Simulation summary

Task: estimate the ωB97X-D3(BJ) result for the product complex of the gas-phase ligand exchange Pt(CH3)3Cp + AlH3 → PtH(CH3)3 + AlH2Cp (S = 0).
Answer: C-Al Mayer bond order (additional bond between the two reactants) 0.82 and total Hirshfeld charge on the first reactant's atoms -0.05 e